DFT results

an adlayer of NH2 on Ni/Si-terminated NiSi(010) (axes b < a < c), 1.16 nm² cell
functional: rev-vdW-DF2
remark: not checked against measurements; the surface itself rearranges; at best metastable in rev-vdW-DF2; the program warned about an electronic state; may be far too high, as forms that rebuild the surface were set aside
E$_f$ per adsorbate at 13.9 nm⁻² (average, referenced to NH$_3$(g) and H$_2$(g)): -0.16 eV

HfNiGe [Pnma, #62], r²SCAN geometry, b < a < c setting
functional: LAK
ρλ along the a axis at constant λ: 199 ×10⁻¹⁶ Ω m²
(ρ₀λ)_b, constant mean free path: 87.7 ×10⁻¹⁶ Ω m²
product of bulk resistivity and electron mean free path for current along c, with constant mean free path: 137 ×10⁻¹⁶ Ω m²
ρ×λ figure of merit (constant mean free path, from the isotropic average of the conductivity tensor): 126 ×10⁻¹⁶ Ω m²

amorphous InGaZnO4 (cooled at 270 K/ps), O atom (bonded to 1 In, 2 Ga and 1 Zn; 3.75 Å from the defect) at an O vacancy holding two H (charge 0; as two H on metals; the missing O was bonded to 2 In and 2 Ga; nearest metals Ga at 1.8 Å, In at 2.1 Å, Ga at 2.4 Å, In at 2.5 Å and In at 3.6 Å)
functional: HSE06 on r2SCAN geometries
remark: such values missed their lab check; a learned potential made the glass
¹⁷O NMR quadrupolar coupling parameter C_Q: -2.72 MHz

low quartz (SiO$_2$), $\mathrm{F_{O}}$–$\mathrm{Al_{Si}}$, -1 charge state, S = 1/2, symmetry close to C1
functional: hybrid DFT (HSE06)
remark: this charge is never the stable one
summed spin population Σρ(Al): 0.04 electrons
summed spin population Σρ(F): 0.14 electrons
summed spin population Σρ(O): 0.26 electrons
summed spin population Σρ(Si): 0.56 electrons

(0001) surface of GaN with hydrogen coverage outside the reaction site and a single scandium atom in the nearest like top-layer position not bonded to that site, reaction NH3(g) + CH3* → NH2* + CH4(g) (exchange with a surface group; the molecule's H atom bonds to the surface group's C atom, and the rest of the molecule stays on the surface) at a surface Ga atom, H coverage of 3/4 monolayer, adjacent Ga-H group, surface supercell of 1.05 nm²
functional: rev-vdW-DF2//r2SCAN+rVV10
remark: not checked against measurements; the surface rearranged as it relaxed
adsorption energy before reaction (negative if bound): -0.90 eV
reaction energy ΔE, separated reactants → separated products: 0.22 eV
energy of the adsorbed products relative to the separated reactants, before desorption: 0.45 eV

rhombohedral-stacked MoSe$_2$ bilayer in the AbA BcB configuration, biaxially strained by -2%, stacking written from the bottom layer up, anion sites capitalized
functional: optB86b-vdW
remark: not checked against measurements; sensitive to the choice of valence shells
vertical separation between the closest atomic planes of neighboring layers: 3.208 Å

polar Pca2₁ HfO$_2$ containing Al on 12.5% of cation sites together with compensating O-site vacancies on 3.12% of O sites, film orientation (111), biaxial strain -2%, alloy model: one Hf$_{28}$Al$_4$O$_{62}$ SQS, domain state: single, tensor axes: 1 = long axis, 3 = P direction from the fluorite reference
functional: r2SCAN+rVV10
remark: a more distorted form of the stress-free polar phase is lower
clamped-ion piezoelectric stress constant e33: 0.52 C/m²
piezoelectric tensor component e33, internal-displacement contribution: -3.67 C/m²
elastic stiffness coefficient C33, clamped-ion contribution: 478 GPa

the gas-phase dissociative ionization e⁻ + CoH(CO)2 → CoH(CO)⁺ + CO + 2 e⁻
functional: r2SCAN-D4//ωB97X-D3(BJ)
remark: not checked against measurements; a ground state's spin is unsure
0 K thermochemical threshold energy: 9.97 eV

clean RuAl(110) slab, surface Al atom (bonded to 6 Ru and 3 Al, and to Cl of the adsorbate; level with the adsorbate-free surface's top heavy atom; one of 3 alike) beside reacted SiMeCl3 (split into CH3Si (on Al and Ru) and 3 × Cl (on Al and Ru)), surface concentration Γ = 1.00 nm⁻²
functional: PBEsol ΔSCF on r2SCAN+rVV10 geometries
remark: its lab check passed, but had no case like this; its calibration, in a metal, may not carry over; other products may be lower
binding energy of the Al 2p3/2 photoemission line (zero at the Fermi level, calibrated using one measured line): 72.28 eV

Σ5 (210)[001] symmetric tilt grain boundary in rutile TiO2
functional: DFT (r2SCAN)
remark: from thin grains and few k-points, so it can be tenths of an eV off; may depend on the cell's size; a lower structure may exist
calculated band-gap energy: 2.30 eV

m-Hf$_{0.5}$Zr$_{0.5}$O$_2$ (P21/c), epitaxially strained to the (001) plane of the polar phase at +1% biaxial strain, in its own lowest-energy orientation, single Hf$_{16}$Zr$_{16}$O$_{64}$ SQS
functional: r2SCAN+rVV10
density (ρ): 7.964 g/cm3
effective polar phonon frequency: 338 cm⁻¹

a-In–Ga–Zn–O with cation ratio In:Ga:Zn = 2:1:1, Zn atom (bonded to 4 O; 3.62 Å from the defect) at an O vacancy holding one H (charge +1; as H on metal; the missing O was bonded to 1 In, 1 Ga and 1 Zn; nearest metals Zn at 1.7 Å, In at 2.1 Å, Ga at 2.5 Å, Ga at 3.0 Å and Zn at 3.6 Å)
functional: DFT (r2SCAN)
remark: such values missed their lab check; a learned potential made the glass; includes a lasting rearrangement of the glass
zinc-67 quadrupolar coupling C_Q: -28.1 MHz
η$_Q$: 0.21

anatase TiO2 with 2 La for Ti and 2 Cl for O in 8 formula units, lowest arrangement found, stress-free, space group P-1, the ideal anatase cell's axes a ≤ b
functional: DFT (LDA)
remark: not checked against measurements; the anatase cell is probably only metastable; the anatase cell is partly reconstructed
a-axis lattice constant: 3.864 Å
cell length b: 3.864 Å
c-axis lattice constant: 11.072 Å
V per formula unit: 40.28 Å3
largest departure of a unit-cell angle from 90°: 11.1 °

antipolar orthorhombic (Pbca) HfO2 with Al on 6.25% of the cation sites and compensating vacancies on 1.56% of the O sites, stress-free, one quasi-random Hf30Al2O63 cell
functional: HSE06 on r2SCAN+rVV10 geometries
remark: not checked against measurements
calculated energy band gap (counting any defect levels): 5.3 eV

the gas-phase dissociative ionization e⁻ + MeNH2 → NHMe + H⁺ + 2 e⁻, parent molecule: methylamine
functional: B2GP-PLYP-D3(BJ)//ωB97X-D3(BJ)
remark: this method's mean absolute error is over its lab check's limit
0 K thermochemical threshold energy: 17.70 eV

Si$_3$H$_8$(ads) → SiH$_3$SiH$_2$SiH$_2$(ads) + H(ads) on Si-terminated NiSi$_2$(111)
functional: harmonic transition-state theory on optB88-vdW//rev-vdW-DF2
remark: the same calculation in rev-vdW-DF2 missed its lab check on barriers
log10 k$_{fwd}$ (s⁻¹) at 200 °C: 4.0
log10 k$_{fwd}$ (s⁻¹) at 300 °C: 5.4
log10 k$_{fwd}$ (s⁻¹) at 400 °C: 6.4
log10 of the reverse rate constant in s⁻¹ at 300 °C, per site at unit coverages: 0.0
log10 of the reaction probability per incident gas molecule at 300 °C: -5.9